Calculated properties

compound & symmetry & system & functional & remark & result \\
\hline
pristine W(110) & - & ordered monolayer of the phosphonic acid C10H6F17O3P (R-PO(OH)2 → RPO3* + H2, R = 1H,1H,2H,2H-perfluorodecyl), 1-molecule cell, 2.36 molecules/nm² & BEEF-vdW on rev-vdW-DF2 geometries & this kind of calculation missed its lab check; such changes were mostly too negative & change in work function on coating -0.55 eV \\
gaseous Ag(allyl) & - & name: (allyl)silver & ωB97M-V//ωB97X-D3(BJ) & - & Ag 5s share of the extra electron's orbital in the relaxed anion 63 %; C 2p share of the extra electron's orbital in the relaxed anion 17 %; share of the extra electron's orbital in the relaxed anion that lies outside the free atoms' occupied shells 16 %; root-mean-square radius of the extra electron's orbital in the relaxed anion 2.7 Å \\
gas-phase reaction GaEt3(NH3) → GaEt3 + NH3 & - & - & PBE0-D3(BJ) & this method missed its lab check & bond dissociation enthalpy at 298 K 66.5 kJ/mol; reaction entropy at 298 K and 1 bar 134 J/(mol K) \\
free-standing ($\bar{1}$01) slab of monoclinic (P21/c) Hf$_{0.5}$Zr$_{0.5}$O$_2$ with 8 cation layers & - & Hf/Zr/Hf/Zr plane sequence, 1 O replaced per side per 35 Å² cell, with 2 Cl for every O removed & r2SCAN+rVV10 & the same calculation in HSE06 missed its lab check; the k-mesh can miss a band edge & ionisation energy (from the bulk band edge, mean of both faces) 8.99 eV \\
SnF$_4$ (001) & - & reaction Sn(Me2amd)* + 3 F* → Sn vacancy + SnF3(Me2amd)(g) (Me2amd = N,N'-dimethylacetamidinate) at a top Sn atom (originally bonded to 6 F), in-plane supercell area: 1.65 nm2 & rev-vdW-DF2//r2SCAN+rVV10 & not checked against measurements & desorption energy of the etch product 3.40 eV \\
ZrSiO4 & I41/amd & vacancy of Zr, in its lowest form at each charge & HSE06 & not checked against measurements & relaxation volume (charge -2, Fermi level at the valence band top) 8.3 Å³; relaxation volume (charge -2, Fermi level at the conduction band bottom) -0.5 Å³; slope of the formation energy with tensile biaxial strain in the (001) plane (charge -2, Fermi level at the valence band top) -102 meV/%; slope of the formation energy with tensile strain under uniaxial stress along [100] (charge -2, Fermi level at the valence band top, minimum over orientations) -110 meV/%; slope of the formation energy with tensile strain under uniaxial stress along [100] (charge -2, Fermi level at the valence band top, maximum over orientations) 13 meV/% \\
first transition state in the aqueous cleavage of the Si-Si bond of Si(SiH3)2(OH)-SiH3 (a cluster model of silicon) by water & - & 6 further explicit waters, in pure water, associative path; at this point: Si-O forms and 2 H transfers & ωB97M-V/SMD//B3LYP-D4 & - & Si-Si Wiberg bond order (bond to the leaving group) 0.46; intrinsic atomic orbital charge on the central Si 0.87 e; intrinsic atomic orbital charge on the leaving Si -0.06 e; Si-O Wiberg bond order (forming bond) 0.58 \\
amorphous mixed oxide of indium, gallium and zinc in the atomic proportions 1:2:1 & - & O atom (neighbours Ga at 1.90 Å (which has 3 O), Ga at 1.91 Å (5 O), Zn at 2.09 Å (5 O), In at 2.28 Å (6 O); 2.95 Å from the defect) at an O vacancy (charge +1; the missing O was bonded to 2 Ga and 1 Zn; nearest metals Ga at 1.7 Å, Zn at 2.0 Å, Ga at 2.6 Å, Zn at 3.4 Å and Ga at 3.5 Å) & r2SCAN & a learned potential made the glass; this form is never the stable one in HSE06 & net s spin on the atom (in its PAW sphere) 0.004 electrons; net p spin on the atom (in its PAW sphere) 0.037 electrons \\
isolated neutral Xe–Cs atom pair & - & zero of energy at infinitely separated atoms, lowest electronic state obtained & scalar-relativistic r2SCAN & not checked against measurements & interaction energy (2.4 Å apart) 5.351 eV; interaction energy (2.6 Å apart) 2.969 eV; interaction energy (2.8 Å apart) 1.626 eV; interaction energy (3 Å apart) 0.878 eV; interaction energy (3.25 Å apart) 0.399 eV; interaction energy (3.5 Å apart) 0.180 eV \\
beta-trisilicon tetranitride & - & P–H defect pair ($\mathrm{P_{Si}}$–$\mathrm{H_{i}}$), N↑ − N↓ equivalent to 0 μB at q = +2 and 1 μB at q = +1, higher-lying local minimum at q = +2 & HISS & a lower electronic state was found; it has rearranged away from the named sites; one charge is never the lowest (negative U); the pair isn't bound at some charges; one vibration describes it poorly; such values missed their lab check & Huang Rhys factor (charge +2, from the geometry of charge +1) 15; effective phonon energy (charge +2, along the +2/+1 configuration coordinate) 356 meV; effective phonon energy (charge +1, along the +2/+1 configuration coordinate) 69 meV \\
Ir(hfac)(CO)2 adsorbed on Ir(211) & - & hfac: hexafluoroacetylacetonate & rev-vdW-DF2 & some starts fell apart, so it may be short-lived & zero-point energy change on adsorption -0.12 eV; net Bader charge on the adsorbate -0.89 e; work function change on adsorption (one adsorbate per 1.82 nm²) 0.39 eV; highest harmonic wavenumber of the adsorbate 3088 cm-1 \\
otherwise H-covered Si(001)-2×1 & - & reaction SiH2Cl2(g) → SiH2Cl* + Cl* (dissociative adsorption) at the two atoms of one dimer (bare Si and bare Si), 2.36 nm² cell & r2SCAN+rVV10 & - & Si-Si distance at the transition state (a bond that the reaction forms) 3.01 Å; Cl-Si distance at the transition state (a bond that the reaction forms) 2.39 Å; Si-Cl distance at the transition state (a bond that the reaction breaks) 2.17 Å; lower bound on the transition state's imaginary frequency 58 cm-1 \\